| crystal | system | functional | remark | base-10 logarithm of the per-site reverse rate constant in s⁻¹ at 300 °C and unit coverages |
|---|---|---|---|---|
| transfer of the cyclo[C(CH2CH2)CHCHCHCH] ligand from Ir(cyclo[C(CH2CH2)CHCHCHCH])(chd)* to the Ir(100) surface, leaving Ir(chd)* | chd: 1,3-cyclohexadiene | harmonic transition-state theory on rev-vdW-DF2 | this method missed its lab check on barriers | 1.2 |